Calculated properties

Ti2CoAl3 (space group R-3m), at 4 GPa
functional: hybrid DFT (HSE06)
lowest zone-center optical phonon frequency (negative if imaginary): 119.7 cm^-1

K2BaSrI6 (space group R3), -1.5% biaxial strain in the (0001) plane, other dimensions held
functional: DFT (r2SCAN)
lowest zone-center optical phonon frequency (negative if imaginary): 25.11 cm^-1
average high-frequency dielectric constant: 2.955
zero-frequency electronic refractive index (directional average): 1.719
birefringence (n_e − n_o): 0.002

Sc4In2AlN7 (space group R3m)
functional: DFT (PBEsol)
lowest zone-center optical phonon frequency (negative if imaginary): 71.86 cm^-1
average high-frequency dielectric constant: 9.230
direction-averaged lattice contribution to the thermal conductivity at 300 K: 8.847 W/mK
phonon thermal conductivity perpendicular to the c-axis at 300 K: 9.961 W/mK
Tr(κ_L)/3 at 300 K with zero isotopic mass variance: 8.852 W/mK
zero-frequency electronic refractive index (directional average): 3.038

HgSnF6 (space group R-3), on the lattice of HgPbF6
functional: DFT (r2SCAN)
lowest zone-center optical phonon frequency (negative if imaginary): 85.83 cm^-1
average high-frequency dielectric constant: 2.404
zero-frequency electronic refractive index (directional average): 1.550
birefringence (n_e − n_o): 0.051

CdSiBi2 (space group I-42d), -1% uniaxial strain along [100]
functional: DFT (LDA)
lowest zone-center optical phonon frequency (negative if imaginary): 17.89 cm^-1

LuInGa2N4 (space group I-4)
functional: DFT (PBEsol)
lowest zone-center optical phonon frequency (negative if imaginary): 131.2 cm^-1
average high-frequency dielectric constant: 6.821
zero-frequency electronic refractive index (directional average): 2.612
birefringence (n_e − n_o): -0.043

ScSbSe3 (space group P21/m)
functional: r2SCAN+D3(BJ)
lowest zone-center optical phonon frequency (negative if imaginary): 52.05 cm^-1

VRuBi (space group F-43m)
functional: PET-MAD-S 1.6 (machine-learned potential)
lowest zone-center optical phonon frequency (negative if imaginary): 180.7 cm^-1

beta′-molybdenum(VI) oxide, +4.5% shear strain between [010] and [001]
functional: DFT (r2SCAN)
remark: doubtful: the cell may not be fully relaxed
lowest zone-center optical phonon frequency (negative if imaginary): 51.41 cm^-1
average high-frequency dielectric constant: 5.435
lab value: unstrained MoO3 (Pnma): electronic permittivity = 5.7

Sn5Si2C (space group P3m1), at 2 GPa
functional: DFT (r2SCAN)
lowest zone-center optical phonon frequency (negative if imaginary): 32.67 cm^-1

AuNiO2 (space group R-3m)
functional: SevenNet-0 (machine-learned potential)
lowest zone-center optical phonon frequency (negative if imaginary): 74.80 cm^-1

BeZnB (space group F-43m)
functional: SevenNet-l3i5 (machine-learned potential)
lowest zone-center optical phonon frequency (negative if imaginary): 331.4 cm^-1

MgHg2Zn2Te5 (space group Imm2)
functional: PET-OMAD-S (machine-learned potential)
lowest zone-center optical phonon frequency (negative if imaginary): 15.08 cm^-1

HfAs (space group P4/nmm)
functional: hybrid DFT (HSE06)
lowest zone-center optical phonon frequency (negative if imaginary): 51.88 cm^-1

SnSTe (space group I212121), -3% uniaxial strain along [100]
functional: DFT (PBEsol)
lowest zone-center optical phonon frequency (negative if imaginary): -32.10 cm^-1

Cu2CdSnSTe3 (space group Cm), at 0.5 GPa
functional: DFT (r2SCAN)
lowest zone-center optical phonon frequency (negative if imaginary): 46.77 cm^-1